{"formula": "Sr4Bi2O", "sg": "I4mm", "xc": "r2SCAN's bands fitted to HSE06's (with spin-orbit coupling)", "band-gap energy of the bands employed, from HSE06 with spin-orbit coupling (SOC) [eV]": 0.89}
{"formula": "Mg6Se5S", "sg": "C2/m", "xc": "r2SCAN's bands fitted to HSE06's (with spin-orbit coupling)", "band-gap energy of the bands employed, from HSE06 with spin-orbit coupling (SOC) [eV]": 2.65}
{"formula": "CuMgInTe3", "sg": "Cm", "xc": "r2SCAN's bands fitted to HSE06's (with spin-orbit coupling)", "band-gap energy of the bands employed, from HSE06 with spin-orbit coupling (SOC) [eV]": 1.19}
{"formula": "chalcopyrite ZnSiAs2", "sg": "I-42d", "xc": "r2SCAN's bands fitted to HSE06's (with spin-orbit coupling)", "band-gap energy of the bands employed, from HSE06 with spin-orbit coupling (SOC) [eV]": 1.72}